Calculated properties

* Cd4STe3 (space group P-43m), on the lattice of Hg4STe3: PBEsol+D3(BJ) hole mass (harmonic mean over directions) 0.160 m_e
* NiRh5Ir4 (space group P4/mmm): r2SCAN calculated band gap 0.00 eV
* C2H5N7O4 (space group P21/c): r2SCAN+D3(BJ) lowest optical phonon at the zone centre (negative if imaginary) 44.91 cm⁻¹
* GaCs6BAs4 (space group C2): PBEsol volume 40.6 Å³ per atom
* Gd3AlO (space group P-4m2), at 3 GPa: PBEsol volume 20.4 Å³ per atom
* IrFe4 (space group I4/m), -1.2% biaxial strain in the (100) plane: r2SCAN net moment 2.32 μB per atom
* Ti3Si4C7 (space group R3m), +2.4% biaxial strain in the (0001) plane, other dimensions held: HLE16 (remark: doubtful) mean electron mass 1.00 electron masses
* AlFe2Re (space group F-43m), on the lattice of MnFe2Al: r2SCAN-L net moment 0.91 μB per atom
* Al2NP (space group R3m), at 8 GPa: LC-ωPBE volume 13.9 Å³ per atom
* HgZrF6 (space group P-31c): r2SCAN volume 16.2 Å³ per atom
* In3Rh4Y2 (space group P-3m1): r2SCAN density of states within about 0.2 eV of the Fermi level 0.274 states/eV per atom
* CrCl3 (space group Pm-3m): r2SCAN (remark: not the ground state) largest spin moment on one atom 2.845 μB [experiment: CrCl3 (vacancy-ordered CdCl2 type): ordered moment 3 μB (for Cr)]
* Y3SiN (space group Cmcm), -0.5% biaxial strain in the (001) plane: PET-OMat-S (machine-learned potential) volume 20.8 Å³ per atom
* HgPbF6 (space group P-3): PBEsol density of states within about 0.4 eV of the Fermi level 0.146 states/eV per atom
* Cd2IrSr2 (space group C2/m): r2SCAN energy of formation -0.30 eV per atom
* C4H9NO4Se (space group Pc), at 3 GPa: PBEsol+D3 calculated band gap 3.68 eV